Simulation summary

PBE gives Pd3Ni5Si8 in Cm a formation energy from the elements of -0.48 eV atom⁻¹.